Simulation summary

* CsMnFeTe3 in Pmm2: r2SCAN volume 34.7 Å³/atom